Simulation summary

r2SCAN on HSE06 geometries run on monoclinic ZrO2 in P21/c, Te on O's site, charge +1, spin 1/2, on the O site with 3 Zr at a mean 2.09 Å, about C1 symmetry, nucleus: O with 3 Zr at 2.05 to 2.31 Å, 2.64 Å from the atom with the most spin (remark: this charge is never the stable one) finished: oxygen-17 quadrupole coupling constant (QCC) = -0.53 MHz, net spin within the atom's Voronoi cell = 0.096 electrons